Simulation summary

[HSE06+SOC] MgIn2Se4 (R-3m, #166): intrinsic S at 900 K = -575 μV/K
[r²SCAN+SOC] ErPtSb (F-43m, #216) (remark: The undoped crystal's own electrons and holes change the coefficient by 10 μV/K or more up to 10¹⁸ per cm³ at 300 K, up to 10¹⁹ at 600 K and up to 10¹⁹ at 900 K, and the second set's often at heavier doping and lower temperature too. Those values hang on the gap, and on giving electrons and holes the same relaxation time. In the DFT code and without spin-orbit coupling, HSE06 gives these bands a gap of 0.67 eV): intrinsic S at 300 K = -119 μV/K, intrinsic S at 600 K = -32 μV/K, intrinsic S at 900 K = 12 μV/K
[r²SCAN+SOC] AgBiO2 (P21/m, #11): intrinsic S at 900 K = -407 μV/K
[r²SCAN+SOC] AgInSeS (Cc, #9) (remark: The undoped crystal's own electrons and holes change the coefficient by 10 μV/K or more up to 10¹⁹ per cm³ at 900 K, and the second set's often at heavier doping and lower temperature too. Those values, of which some even have their sign reversed, hang on the gap, and on giving electrons and holes the same relaxation time. r2SCAN usually makes a gap too narrow. HSE06 gives these bands a gap of 1.22 eV): intrinsic S at 600 K = -408 μV/K, intrinsic S at 900 K = -280 μV/K
[r²SCAN+SOC] AgBi2S3Cl (P21/m, #11) (remark: The undoped crystal's own electrons and holes change the coefficient by 10 μV/K or more up to 10¹⁸ per cm³ at 600 K and up to 10¹⁹ at 900 K, and the second set's often at heavier doping and lower temperature too. Those values hang on the gap, and on giving electrons and holes the same relaxation time. r2SCAN usually makes a gap too narrow. HSE06 gives these bands a gap of 1.16 eV): intrinsic S at 600 K = 33 μV/K, intrinsic S at 900 K = 90 μV/K
[r²SCAN+SOC] AuInSnSe3 (Cmcm) (remark: The undoped crystal's own electrons and holes change the coefficient by 10 μV/K or more up to 10¹⁹ per cm³ at 600 K and up to 10¹⁹ at 900 K, and the second set's often at heavier doping and lower temperature too. Those values hang on the gap, and on giving electrons and holes the same relaxation time. r2SCAN usually makes a gap too narrow. HSE06 gives these bands a gap of 0.63 eV): undoped c-axis Seebeck coefficient at 300 K = -20 μV/K, undoped c-axis Seebeck coefficient at 600 K = -68 μV/K, undoped c-axis Seebeck coefficient at 900 K = -68 μV/K
[HSE06+SOC] 4H-SnSe2 (P63mc): Sa (undoped, 600 K) = -640 μV/K, Sa (undoped, 900 K) = -477 μV/K, undoped c-axis Seebeck coefficient at 600 K = -407 μV/K, undoped c-axis Seebeck coefficient at 900 K = -308 μV/K
[r²SCAN+SOC] Cd2GeP4 (Pnma, #62) (remark: The undoped crystal's own electrons and holes change the coefficient by 10 μV/K or more up to 10¹⁸ per cm³ at 900 K, and the second set's often at heavier doping and lower temperature too. Those values hang on the gap, and on giving electrons and holes the same relaxation time. r2SCAN usually makes a gap too narrow. HSE06 gives these bands a gap of 1.26 eV): Sa (undoped, 600 K) = 146 μV/K, Sa (undoped, 900 K) = 212 μV/K, intrinsic b-axis thermopower at 600 K = -652 μV/K, intrinsic b-axis thermopower at 900 K = -453 μV/K, undoped c-axis Seebeck coefficient at 600 K = 99 μV/K, undoped c-axis Seebeck coefficient at 900 K = 22 μV/K